Simulation summary

LaHF₂ (R3m); r2SCAN+D3(BJ); lowest optical phonon at the zone centre (negative if imaginary) 186.3 cm⁻¹
ordered In₀.₅Al₀.₅P₀.₂₅As₀.₇₅ (P-4m2), (110) in-plane biaxial strain of +1%; PBEsol+D4; energy relative to the unstrained cell 1.402 meV/atom; mean in-plane stress, positive in tension 0.914 GPa
MnRe₃Ga₄Si₄ (I4mm); PET-OMat-S (machine-learned potential); transverse speed of sound in a polycrystal 3.543 km/s; elastic Debye temperature 487.8 K
Ti2GaGe3 (Amm2); PET-OMAD-S (machine-learned potential); formation energy -0.52 eV/atom